Simulation summary

compound  space group  theory  minimum optical phonon frequency ω_min at the Γ point (imaginary modes negative) [1/cm]
W5Ru3  Pm  PBEsol  80.34
ZnY₃N  Pmmm  PET-OMat-S (machine-learned potential)  68.55